DFT (r2SCAN) predicts that Tm(SeO3)F (P21/c) (at 600 K) has a lattice thermal conductivity κL of 1.6 W m-1 K-1, a monoisotopic lattice thermal conductivity of 1.6 W m-1 K-1, a lattice contribution to the thermal conductivity with 100 nm grains of 1.4 W m-1 K-1, a lattice thermal diffusivity (D_lat) of 0.54 mm²/s, an isochoric heat capacity Cv of 2.98 MJ/(m³ K) and a heat-capacity-weighted anharmonic linewidth (% of frequency) of 4.9.